{"formula": "oxygen vacancy (V_O) close to the interface between amorphous Y2O3 and amorphous SiO2", "case": "site in the amorphous Y2O3 film, 5.3 Å off interface 1, CN = 3 (Y)", "xc": "HSE06", "remark": "one site in one model; a lower structure may be missing; this method missed its lab check; includes rebonding", "vertical level above valence band of amorphous Y2O3 (charge +2 to +1) [eV]": 4.74, "relaxation energy after the vertical transition (charge +2 to +1) [eV]": 1.21, "vertical level above valence band of amorphous Y2O3 (charge +1 to +2) [eV]": 2.30, "relaxation energy after the vertical transition (charge +1 to +2) [eV]": 1.23, "mass-weighted displacement ΔQ between the charge states (+2/+1) [amu^½ Å]": 6.2}
{"formula": "alpha-Al2O3", "sg": "R-3c", "case": "Ge on Al's site next to N on O's site, charge +1, spin 1/2, about C1 symmetry, nucleus: Al with 5 O at 1.82 to 2.01 Å and 1 N at 2.10 Å, 2.1 Å from the atom with the most spin", "xc": "HSE06", "remark": "the isotropic part lacks core polarization", "principal ²⁷Al hyperfine value (smallest in size) [MHz]": -3.44, "principal ²⁷Al hyperfine value (middle in size) [MHz]": -3.56, "principal ²⁷Al hyperfine value (largest in size) [MHz]": 7.75}
{"formula": "gallium monoarsenide", "case": "(Te_As–Vac_Ga) defect complex, charge 0, spin 1, about C3v symmetry, nucleus: Ga with 4 As at 2.45 to 2.46 Å, 4.82 Å from the atom with the most spin, mean of 6 alike", "xc": "HSE06", "remark": "the ground state is unsure; probably depends on the cell's size; the isotropic part lacks core polarization", "principal ⁶⁹Ga hyperfine value (smallest in size) [MHz]": -5.61, "principal ⁶⁹Ga hyperfine value (middle in size) [MHz]": -5.87, "principal ⁶⁹Ga hyperfine value (largest in size) [MHz]": -6.12}
{"formula": "bilayer of WSiGeN4 (N-Si-N-W-N-Ge-N from the bottom) midway between AbBcBbA BcCaCcB and AbBcBbA CaAbAaC stacking", "case": "stacking listed bottom to top, anions in uppercase", "xc": "HSE06-D3(BJ) on r2SCAN+rVV10 geometries", "remark": "not checked against measurements", "electrostatic potential step (vacuum above minus below) [mV]": -1020.8}
{"formula": "tantalum(III) nitride", "sg": "P-62m", "case": "F diffusing interstitially, fastest direction, weakly anisotropic, F kicking out N, p_F2 = 1 bar, dilute-solution limit without compound formation", "xc": "r2SCAN+rVV10 + harmonic transition-state theory on rescaled r2SCAN geometries and vibrations", "remark": "not checked against measurements; a lower path may have been missed; beyond the dilute limit, so only a formal value", "log10 of the permeability in atoms/(m s) (100 °C)": -27.2, "log10 of the permeability in atoms/(m s) (400 °C)": -7.0, "log10 of the permeability in atoms/(m s) (800 °C)": 2.5}
{"formula": "baddeleyite-type hafnium dioxide", "case": "(C_O–Si_Hf) defect complex, 4-coordinate O site, mean O–Hf bond length 2.20 Å, spin-only moments 0 μB (charge 0) and 1 μB (charge -1)", "xc": "HSE06", "remark": "it has rearranged away from the named sites; one charge is never the lowest (negative U); a lower electronic state was found; from an extrapolated curve; such values missed their lab check", "relaxation energy (charge -1, from the geometry of charge 0) [eV]": 2.84}
{"formula": "hydroxylated β-Ga2O3(010) bearing 5.8 terminal and 5.8 bridging OH groups per nm²", "case": "reaction O-H* + SiCl4 → O-SiCl3* + HCl (first ligand exchange), computational cell spanning 1.37 nm^2", "xc": "transition-state theory on rev-vdW-DF2//r2SCAN+rVV10", "remark": "r2SCAN+rVV10 missed its lab check on barriers; a higher saddle may lie on the way", "log10 of the rate of crossing the barrier in s⁻¹ (from the gas at 1 Torr, per free site, 100 °C)": 3.4, "log10 of the rate of crossing the barrier in s⁻¹ (from the gas at 1 Torr, per free site, 200 °C)": 2.8, "log10 of the rate of crossing the barrier in s⁻¹ (from the gas at 1 Torr, per free site, 300 °C)": 2.5, "log10 of the rate of crossing the barrier in s⁻¹ (from the gas at 1 Torr, per free site, 400 °C)": 2.3}
{"formula": "post-reaction complex for the gas-phase ligand metathesis RuOF4 + AlH(CH3)2 → RuH(O)F3 + Al(CH3)2F", "case": "calculated as a singlet", "xc": "PW6B95-D3(BJ)//ωB97X-D3(BJ)", "remark": "not checked against measurements", "enthalpy at 298 K relative to the separated reactants [kJ/mol]": -343.4}
{"formula": "(Sc, P)-codoped t-Hf0.5Zr0.5O2 (P42/nmc) with dopants on 6.25% and 6.25% of cation sites, respectively", "case": "fully relaxed, single Hf14Zr14Sc2P2O64 SQS", "xc": "HSE06 on r2SCAN+rVV10 geometries", "remark": "not checked against measurements; the tetragonal cell is distorted, and is tetragonal only on average", "calculated band gap (counting any defect levels) [eV]": 5.85}
{"formula": "gas-phase abstraction Al(CH3CH(CH3)O)(CH3)2 + CF3 → Al(CH3CH(CH2)O)(CH3)2 + CHF3", "xc": "PW6B95-D3(BJ)//ωB97X-D3(BJ)", "remark": "the same calculation in ωB97M-V missed its lab check on activation energies", "activation enthalpy at 298 K (from separated reactants, doublet path) [kJ/mol]": 21.8}
{"formula": "clean Re(0001)", "case": "ordered monolayer of the amine C10H6F17N (R-NH2 → RNH2*, R = 1H,1H,2H,2H-perfluorodecyl), molecular coverage 3.81 nm⁻², 1 per periodic cell", "xc": "optB88-vdW on rev-vdW-DF2 geometries", "remark": "not checked against measurements; noisy by about 0.05 eV", "work function of the uncoated surface [eV]": 5.26}
{"formula": "AlN, layered hexagonal, buckling suppressed by constraint, cation-site dopants Li (4.17%) and Hf (8.33%)", "case": "fully relaxed, single Al42Hf4Li2N48 SQS", "xc": "r2SCAN+rVV10", "volume per cation site [Å³]": 20.21, "c/a ratio": 1.255}
{"formula": "a-InGaZnO (In:Ga:Zn = 2:3:1)", "case": "O atom (bonded to 1 In and 2 Ga; 2.91 Å from the defect) at an O vacancy (charge +2; the missing O was bonded to 1 In and 2 Ga; nearest metals Ga at 1.9 Å, Ga at 2.3 Å, In at 2.5 Å, In at 3.0 Å and Ga at 3.2 Å)", "xc": "r2SCAN", "remark": "such values missed their lab check; a learned potential made the glass", "quadrupole coupling C_Q of ¹⁷O [MHz]": 5.05, "field-gradient asymmetry η": 0.80}
{"formula": "Si(001)-supported HfO2/SiO2 containing La dopants", "case": "Si atom (bonded to 4 O at 1.60 to 1.70 Å; 2.5 Å from the defect's centre; 1.1 Å into the amorphous HfO2 from the SiO2/HfO2 interface nearest the channel's upper face) at an O vacancy with added H (charge +3; 2.2 Å into the amorphous HfO2 from the SiO2/HfO2 interface nearest the channel's upper face) in a stack", "xc": "HSE06", "remark": "one small model of the interface; includes a wider rearrangement of the stack; atoms move off their sites; the passivant doesn't stay bonded at the defect", "intrinsic-atomic-orbital (IAO) charge of Si (ground state) [e]": 1.72}
{"formula": "Hf-on-Al substitutional defect near the amorphous HfO2/amorphous Al2O3 heterointerface", "case": "site in the amorphous Al2O3 film, 1.1 Å off interface 1, CN = 5 (O)", "xc": "HSE06", "remark": "one site in one model", "net spin moment (charge state +1) [μB]": 0.00, "length of the Hf atom's shortest bond, to O (charge state +1) [Å]": 2.014, "intrinsic atomic orbital (IAO) charge of the Hf atom (charge state +1) [e]": 1.63}
{"formula": "tantalum diboride", "sg": "P6/mmm", "case": "Y_Ta center", "xc": "r2SCAN", "remark": "not checked against measurements; the ideal crystal is unstable in this method", "solution energy (against bulk Y and bulk Ta) [eV]": -0.18}
{"formula": "(101) surface of α-cristobalite SiO2 with 4.9 Q³ silanols per nm²", "case": "reaction O-Mg(C5H5)* + N2H4 → O-Mg(NHNH2)* + CpH (co-reactant's ligand exchange; following O-H* + MgCp2 → O-Mg(C5H5)* + CpH; the grafted Mg is bonded to one O and one OH of the surface), computational cell spanning 1.63 nm^2", "xc": "transition-state theory on HSE06-D3(BJ)//r2SCAN+rVV10", "remark": "r2SCAN+rVV10 missed its lab check on barriers; a lower path may exist; the products lie above the transition state", "log10 of the rate of crossing the barrier in s⁻¹ (from the gas at 1 Torr, per free site, 200 °C)": 0.8, "log10 of the rate of crossing the barrier in s⁻¹ (from the gas at 1 Torr, per free site, 300 °C)": 0.9, "log10 of the rate of crossing the barrier in s⁻¹ (from the gas at 1 Torr, per free site, 400 °C)": 1.0, "log10 of the rate constant of crossing the barrier in s⁻¹ (from the adsorbed state, 100 °C)": -1.3, "log10 of the rate constant of crossing the barrier in s⁻¹ (from the adsorbed state, 200 °C)": 1.5, "log10 of the rate constant of crossing the barrier in s⁻¹ (from the adsorbed state, 300 °C)": 3.4}
{"formula": "decomposition of Si3H8* to SiH3SiH2SiH2* + H* over Co/Si-terminated CoSi(100) in the presence of coadsorbed PF3 (4.3 nm⁻²)", "case": "periodic surface cell of 1.17 square nanometres", "xc": "harmonic transition-state theory on RPBE//rev-vdW-DF2", "log10 of the forward rate constant in s⁻¹ (200 °C)": 10.8, "log10 of the forward rate constant in s⁻¹ (300 °C)": 11.2, "log10 of the forward rate constant in s⁻¹ (400 °C)": 11.5, "log10 of the reaction probability per collision from the gas (300 °C, if the layer doesn't block it)": -7.6}
{"formula": "monoclinic β-Ga2O3 (C2/m) with 8.33% of the Ga atoms replaced by Ta (3.2×10²¹ cm⁻³)", "case": "neutral dopants periodically arranged on C_s sites with 6-fold oxygen coordination, undoped lattice constants from r2SCAN, SOC omitted", "xc": "LAK on r2SCAN geometries", "remark": "the same calculation in HSE06 missed its lab check; dopant states pin the Fermi level, so the carrier count is an estimate", "rise of the absorption edge (undoped host with as many electrons in rigid bands) [eV]": 1.498, "optical effective mass (undoped host with as many electrons in rigid bands) [m_e]": 0.513, "unscreened plasma energy (undoped host with as many electrons in rigid bands) [eV]": 2.30}
{"formula": "reaction Al(C2H5)2(EtCp)* → Al(C2H5)2* + (EtCp)* on Al/Co-terminated CoAl(110)", "xc": "harmonic transition-state theory on RPBE//rev-vdW-DF2", "remark": "an adsorbate's ring lies on the surface, and has nearly left its metal; may include the slab's own magnetism", "log10 of the forward rate constant in s⁻¹ (200 °C)": 12.7, "log10 of the forward rate constant in s⁻¹ (300 °C)": 13.0, "log10 of the forward rate constant in s⁻¹ (400 °C)": 13.1}
{"formula": "cubic BAs", "sg": "F-43m", "case": "C migration by the interstitial mechanism, path: the lowest for long-range travel, charge 0", "xc": "r2SCAN", "remark": "a change of spin could lower the barrier; not checked against measurements", "migration barrier [eV]": 1.05, "migration volume (positive if pressure raises the barrier) [Å³]": 0.4, "slope of the migration barrier with tensile biaxial strain in the (001) plane (minimum over orientations) [meV/%]": -53, "slope of the migration barrier with tensile biaxial strain in the (001) plane (maximum over orientations) [meV/%]": 87, "slope of the migration barrier with tensile strain under uniaxial stress along [110] (minimum over orientations) [meV/%]": -99, "slope of the migration barrier with tensile strain under uniaxial stress along [110] (maximum over orientations) [meV/%]": 64}
{"formula": "gaseous B(OH2)", "case": "name: aquaboron", "xc": "r2SCAN-D4//ωB97X-D3(BJ)", "remark": "not checked against measurements; the neutral has a lower form; this method's vertical and adiabatic electronic energies are in an impossible order, so at least one is poor", "adiabatic electron affinity (the anion is in loosely held pieces) [eV]": 5.62}
{"formula": "a-InGaZnO (In:Ga:Zn = 5:1:3)", "case": "In atom (bonded to 5 O at 2.07 to 2.25 Å), melt-quench model no. 6, without defects", "xc": "HSE06 on r2SCAN geometries", "remark": "such values missed their lab check, which had only other elements; a learned potential made the glass", "quadrupole coupling C_Q of ¹¹⁵In [MHz]": -127}
{"formula": "hafnon (hafnium(IV) silicate)", "case": "Co_Hf center, charge -3, spin 1, about C2v symmetry, nucleus: Co with 6 O at 2.15 to 2.28 Å, part of the defect and with the most spin", "xc": "HSE06", "remark": "not checked against measurements", "quadrupole coupling eQVzz/h of ⁵⁹Co [MHz]": -42.8, "field-gradient asymmetry η": 0.43}
{"formula": "cleavage of the Al–EtCp bond in adsorbed Al(N(CH3)2)2(EtCp) to give Al(N(CH3)2)2* + EtCp* on NiAl(100), Al-terminated", "xc": "optB88-vdW//rev-vdW-DF2", "remark": "the same calculation in rev-vdW-DF2 missed its lab check; the barrier may be far too high, as the path may not begin at the reactant's lowest pose; an earlier saddle may be higher; no saddle was found on the path", "energy of the proposed path's top relative to the gas-phase reactant [eV]": -3.82}
{"formula": "Si(110) covered with hydrogen except at the reacting site", "case": "band of the Si-H stretch of SiH bonded to three Si (2 modes per cell) beside the reacting site before the step SiH2Cl2(g) → SiH2Cl* + Cl* (at two bonded surface atoms (bare Si and bare Si)), slab model with a cell area of 1.3 nm²", "xc": "PBEsol", "mean length of the stretching bonds [Å]": 1.509}
{"formula": "LiNbO3-type lithium metatantalate", "case": "Pd_Ta center, chemical potentials referenced to the elemental phases", "xc": "r2SCAN with HSE06 band edges", "remark": "not checked against measurements", "formation energy with Fermi level in mid gap [eV]": 10.12, "most stable charge with Fermi level in mid gap [e]": -1}
{"formula": "a-InGaZnO (In:Ga:Zn = 4:2:3)", "case": "Zn atom (neighbours O at 1.89, 1.95, 2.03 and 2.06 Å; nearest metal Zn at 2.67 Å; 4.77 Å from the defect) at an O vacancy holding one H (charge 0; as H on metal; the missing O was bonded to 2 In and 1 Zn; nearest metals Zn at 1.8 Å, In at 1.8 Å, In at 3.3 Å, Ga at 3.5 Å and In at 3.5 Å)", "xc": "LAK on r2SCAN geometries", "remark": "a learned potential made the glass; it may ionize in a larger cell; this form is never the stable one in HSE06", "net s spin on the atom (in its PAW sphere) [electrons]": -0.001, "net p spin on the atom (in its PAW sphere) [electrons]": 0.001, "net d spin on the atom (in its PAW sphere) [electrons]": 0.013}
{"formula": "amorphous gallium zinc oxide with an atomic Ga:Zn ratio of 5:1", "case": "Ga atom (bonded to 4 O at 1.80 to 1.87 Å) (the higher in coupling of 2 such), melt-quench model no. 3, without defects", "xc": "HSE06 on r2SCAN geometries", "remark": "such values missed their lab check; a learned potential made the glass", "quadrupole coupling C_Q of ⁷¹Ga [MHz]": 19.4}
{"formula": "clean AlN(10-10)", "case": "Si atom (bonded to N and 3 C; one of 2 alike) of intact adsorbed SiMe3(NHSiMe3), θ = 0.59 nm⁻²", "xc": "HSE06 ΔSCF on r2SCAN+rVV10 geometries", "remark": "its lab check passed, but had no case like this; at best metastable, as a reacted form is lower", "core-level Si 2p3/2 binding energy (from the vacuum level of the adsorbate-free surface, calibrated to one measured line) [eV]": 106.61}
{"formula": "amorphous indium zinc oxide with an atomic In:Zn ratio of 1:1", "case": "In atom (bonded to 6 O at 2.08 to 2.27 Å), melt-quench model no. 7, without defects", "xc": "HSE06 on r2SCAN geometries", "remark": "such values missed their lab check, which had only other elements; a learned potential made the glass", "quadrupole coupling C_Q of ¹¹⁵In [MHz]": -224}
{"formula": "4H-SiC", "sg": "P63mc", "case": "Ga on Si's site next to S on C's site, 4H polytype, charge +1, on the Si site with 4 C at 1.89 to 1.90 Å and the C site with 4 Si at 1.89 Å, atom: Ga with 3 C at 1.94 to 1.95 Å and 1 S at 2.27 Å, part of the defect", "xc": "r2SCAN ΔSCF", "remark": "such values missed their lab check, which had only other elements", "core-level Ga 2p binding-energy shift (relative to Ga on Si's site at charge -1) [eV]": 1.40, "initial-state part of the Ga 2p shift (relative to Ga on Si's site at charge -1) [eV]": 1.43, "final-state (screening) part of the Ga 2p shift (relative to Ga on Si's site at charge -1) [eV]": -0.03}